Computed values

DD-RSH-CAM gives Ge9Si5 (Cm) a theoretical widest gap in the density of states around EF of 0.994 eV and a theoretical E_gap (HOMO-LUMO) of 0.994 eV.

PET-MAD-S 1.6 (machine-learned potential) gives La2Cu3Si (P63/mmc) a softest optical mode frequency at q = 0 (negative if unstable) of 73.62 cm-1.